DFT results

| formula | symmetry | case | functional | remark | result |
|---|---|---|---|---|---|
| polar orthorhombic (Pca21) HfO2 with Sr on 6.25% of the cation sites and compensating vacancies on 3.12% of the O sites | - | clamped to the polar phase's (111) plane at -2% biaxial strain, in its own lowest orientation, one quasi-random Hf30Sr2O62 cell | HSE06 on r2SCAN+rVV10 geometries | not checked against measurements | theoretical band gap (counting any defect levels) 5.43 eV |
| bare Co(0001) slab | - | surface Co atom (bonded to 9 Co, and to 2 C of the adsorbate; 0.1 Å above the adsorbate-free surface's top heavy atom) beside intact adsorbed C2H4, coverage = 1.19/nm2 | r2SCAN ΔSCF on r2SCAN+rVV10 geometries | about the mean of a spin-split line | ΔEB(Co 2p3/2) relative to the substrate line 0.07 eV; initial-state component of the Co 2p3/2 binding energy shift with respect to the substrate line -0.08 eV; Co 2p3/2 final-state shift vs. the substrate line 0.15 eV |
| amorphous In-Zn-O with In:Zn = 1:5 | - | Zn atom (bonded to 4 O; 3.71 Å from the defect) at an O vacancy with one H 3.5 Å away (charge -1; as H on metal; the missing O was bonded to 1 In and 3 Zn; the metals nearest to the vacant site are In at 1.6 Å, Zn at 1.9 Å, Zn at 2.6 Å, Zn at 2.6 Å and Zn at 3.0 Å) | LAK on r2SCAN geometries | such values missed their lab check; a learned potential made the glass; metals trap two of the electrons, and in HSE06 such forms are almost never as stable as charge +1; includes a lasting rearrangement of the glass | nuclear quadrupole coupling constant C_Q of ⁶⁷Zn -23.7 MHz |
| AlH(CH3)2* on acac-precovered Al-terminated RuAl(100) (2.5 acac per nm²) | - | 1.61 nm² cell, acac: acetylacetonate | rev-vdW-DF2 | this method missed its lab check on clean surfaces; the clean surface's cell may differ in width | change in adsorption energy relative to the clean surface (positive = weaker binding) 0.47 eV |
| perovskite BaZrO3 with 4 Zr replaced by Hf in a supercell of 8 formula units | - | single SQS, zero stress, space group P42/mmc | r2SCAN+rVV10 | not checked against measurements | fractional contribution of oxygen to the valence band edge 0.99; CBM Zr fraction 0.59; CBM Hf fraction 0.30; CBM Ba fraction 0.07 |
| hydroxylated β-Ga2O3(010), with 5.8 terminal OH and 5.8 bridging OH per nm² | - | reaction O-H* + Ga(NEt2)3 → O-Ga(NEt2)2* + HNEt2 (first ligand exchange), 1.37 nm² cell | r2SCAN+rVV10 | other bonds change too | change in zero-point energy from the separated reactants to the separated products 0.03 eV |
| gas-phase reaction ScBr3 + CH3CH2OH → Sc(CH3CH2O)Br2 + HBr | - | - | ωB97X-D3(BJ) | - | Sc–Br bond distance (reacting bond, first reactant) 2.41 Å; BO_Mayer(Sc–Br) of the reacting bond in reactant 1 1.12; Hirshfeld charge of Sc in the first reactant 0.59 e; r(H-O) for the reacting bond of reactant 2 0.96 Å; MBO of the reacting H–O bond in reactant 2 0.98 |
| rhombohedral BaTiO3 | - | Ti-site Pd | r²SCAN | - | shortest Pd–O separation, defect charge -4 2.16 Å; displacement of Pd from the lattice site in charge state -4 0.07 Å |
| wurtzite GaN | P63mc | Ta on Ga's site, charge +1, spin 1/2, about Cs symmetry, nucleus: Ga with 4 N at 1.93 to 1.97 Å, 3.28 Å from the atom with the most spin, mean of 2 alike | HSE | the isotropic part lacks core polarization | gallium-69 contact hyperfine constant 44.6 MHz; b(⁶⁹Ga) (axial hf term, A∥ = a + 2b) 2.12 MHz |
| Ruddlesden-Popper Sr5Ti4O13 with 2 Ti replaced by Sn per 2 formula units | - | lowest arrangement found, stress-free, space group Aea2, the ideal Ruddlesden-Popper cell's axes a ≤ b | PBEsol on r2SCAN+rVV10 geometries | not checked against measurements; its symmetry isn't settled | mean Sn Born charge Z* parallel to a 4.20 e; average Born dynamical charge of Sn along b 4.20 e; average Born effective charge of Sn along the c axis 5.26 e; mean O Born charge Z* parallel to a -2.90 e; average Born dynamical charge of O along b -2.90 e; average Born effective charge of O along the c axis -2.78 e |
| In_Al point defect close to the interface of amorphous Al2O3 on amorphous In3GaZn2O8 | - | interface 2, depth 1.0 Å into a-Al2O3, 5 oxygen neighbors | HISS | one site in one model; shallow levels aren't counted | stable charge state across the a-In3GaZn2O8 band gap 0.00 e |
| cubic CaF2 | - | complex of Ca-site La and a F vacancy, lowest-energy structure taken separately for each charge | HSE | the supercell may bias an open shell's anisotropy; not checked against measurements | thermodynamic transition level ε(+1/0) relative to the valence band maximum at a hydrostatic volumetric strain of -1.5% 7.711 eV; thermodynamic transition level ε(+1/0) relative to the valence band maximum at a hydrostatic volumetric strain of +1.5% 7.655 eV; Ev-referenced +1/0 charge-state transition energy at -2% biaxial strain in the (001) plane, most favourable orientation 7.676 eV; Ev-referenced +1/0 charge-state transition energy at +2% biaxial strain in the (001) plane, most favourable orientation 7.516 eV; ε(+1/0) − E_VBM for the lowest-energy orientation under [110] uniaxial stress at -1% strain 7.685 eV; ε(+1/0) − E_VBM for the lowest-energy orientation under [110] uniaxial stress at +1% strain 7.663 eV |